Computed values

compound; symmetry; case; theory; remark; modal KE fraction (N neighbour, 2.20 Å from defect Na); KE(N)/KE(mode) for N at 2.19 Å from defect Na (higher ratio of 2 such atoms); KE(N)/KE(mode) for N at 2.19 Å from defect Na (lower ratio of 2 such atoms)
wurtzite GaN; P63mc; Na on Ga's site, charge -1, Cs but nearly C3v symmetry, local vibrational mode: the 3rd highest of 8, mostly of atoms other than the defect's Na; r2SCAN; may lie within the host's longitudinal optical band; 0.36; 0.24; 0.10